compound  space group  theory  average volume per atom [Å³ per atom]
Li2CsICl2  I-42m  PET-MAD-S 1.6 (machine-learned potential)  29.3